Simulation summary

According to GW (G₀W₀@PBE), ordered InTe0.25Se0.5S0.25 (P3m1) has a calculated Eg (direct) of 0.799 eV.
According to PBEsol, Hg2ZnTe3 (C2) (-0.5% uniaxial strain along [001]) has a calculated Eg (direct) of 0.675 eV.
According to r2SCAN, trigonal Cs3Sb2Br9 (P-3m1) has a calculated Eg (direct) of 2.140 eV. Measurements on it find an optical gap of 2.3 eV (trigonal).
According to r2SCAN0, Ge2MgO4Sn (I4mm) (external pressure of 2 GPa) has a calculated Eg (direct) of 2.930 eV.
According to HSE06, Ca2FeH6 (calcium iron hydride) (Fm-3m) has a calculated Eg (direct) of 3.964 eV.
According to PW91, CaAl2HfO6 (Imm2) has a calculated Eg (direct) of 4.163 eV.
According to PBE, LuBiAl2O6 (lutetium bismuth aluminum oxide) (P4/mmm) (external pressure of 5 GPa) has a calculated Eg (direct) of 3.108 eV.
According to LDA, a sheet of AlPN2 has a calculated Eg (direct) of 2.143 eV.
According to GW (G₀W₀@PBE), wurtzite AlN ((11-20) plane strained biaxially by +2.4%, remaining dimensions unchanged) has a calculated Eg (direct) of 5.335 eV. Experimentally, unstrained AlN (wurtzite, P63mc) has a band gap of 6.2 eV (300 K, direct).
According to r2SCAN, S2Si (P6_222) has a calculated Eg (direct) of 2.373 eV.
At the HSE06 level, stannite-type Cu2GeS4Zn shows a calculated Eg (direct) of 1.322 eV. In experiments on it, the band gap is 2.25 eV (stannite, 300 K, direct).
According to MS2, ordered InGa0.5Al0.5O3 (P-6m2) has a calculated Eg (direct) of 2.102 eV.
According to PBE+D3, an ultrathin sheet of CdCl2 (cadmium chloride) has a calculated Eg (direct) of 3.955 eV.
According to r2SCAN, ordered Zn0.5Cd0.5Te (P-4m2) (+3.6% isotropic strain within the (001) plane) has a calculated Eg (direct) of 1.221 eV.
According to PBE+D3(BJ), alpha-Li3N (+1% isotropic strain within the (0001) plane) has a calculated Eg (direct) of 1.287 eV.
At the PBEsol+D3 level, Li2S (lithium sulfide) (Fm-3m) (constrained to the Li2Se lattice) shows a calculated Eg (direct) of 3.316 eV.